First-principles data

- Ti5NbTe2 [P-4m2], (001) surface: r²SCAN+rVV10 work function φ 3.54 eV
- TaNbRe2 [Fm-3m], (110) surface: r2SCAN work function φ 4.72 eV
- orthorhombic HfNbO4(100) [Cmmm]: r²SCAN+rVV10 work function φ 3.49 eV
- tetragonal Fe8NiRh3(113) [P4/mmm]: r2SCAN work function φ 4.75 eV
- hexagonal Ti2GeN(10-12) [P6_3/mmc]: r2SCAN work function φ 3.59 eV
- Ta2MnB2 [P4/mbm], (211) surface: r2SCAN work function φ 4.22 eV
- tetragonal RbBa2Bi2O7(101) [I4/mmm]: r2SCAN work function φ 3.45 eV
- cubic Li12MgZn12In4Ge16(100) [I-43m]: r2SCAN work function φ 3.80 eV
- hexagonal Nb4As3Se(11-20) [P-6m2]: r2SCAN work function φ 4.21 eV
- monoclinic Y4ZrRu2N(31-1) [C2/c]: r2SCAN work function φ 3.04 eV
- TaW [Cmmm], (010) surface: r2SCAN work function φ 4.84 eV
- tetragonal TaNi2B2(114) [I4/mmm], no spin: PBEsol work function φ 4.60 eV